Q: What does vdW-DF2 give for monoclinic Zn3Hg2Se2STe2 in Cm?
A: The energy relative to the composition-weighted average of Hg2Zn3Se3Te2 and Hg2Zn3S3Te2 in their Cm forms is 0.179 meV per atom.

Q: What does hybrid DFT (HSE06) give for monoclinic Zn3Hg2SeS2Te2 in Cm?
A: The energy relative to the composition-weighted average of Hg2Zn3Se3Te2 and Hg2Zn3S3Te2 in their Cm forms is 1.601 meV per atom.